Simulation summary

compound & theory & remark & defect formation energy at the boundary minus that of the same defect in bulk WSi₂ [eV] \\
\hline
diffusion of the Si vacancy along the (112)[1-10] symmetric tilt grain boundary in C11b WSi2 & RPBE & not checked against measurements & -1.16 \\